crystal; system; functional; remark; desorption energy of the etching product [eV]
fluorinated m-HfO2(-111) with 18.3 F/nm²; "reaction Hf(hfac)4* → Hf vacancy + Hf(hfac)4(g) at a top Hf atom (originally bonded to 6 F; already out on the surface, 6.3 Å from its lattice site), surface: rebuilt, cell area: 1.31 nm²"; RPBE//r²SCAN+rVV10; "not checked against measurements; crowded by its periodic images; the surface has many rebuilt forms, and lower ones may exist; the surface is metastable, as it has a lower form"; -2.40
sixfold-coordinated site on the α-AlF3 (01-12) surface; reaction AlI* + 2 F* → Al vacancy + AlF2I(g) at a top Al atom (originally bonded to 6 F), 1.92 nm² supercell; rev-vdW-DF2//r²SCAN+rVV10; not checked against measurements; 4.65